crystal  symmetry  method  Fermi-level density of states [per eV per atom]
hexagonal intermetallic TiNiGa  P-62m  r2SCAN  0.44
tetragonal Bi2Cu2InO4S2  I4/mmm  r2SCAN+rVV10  0.23
orthorhombic intermetallic Pt5Cu7  C222  r2SCAN  0.33
monoclinic intermetallic Nb2Mn3Ga  C2  r2SCAN  0.76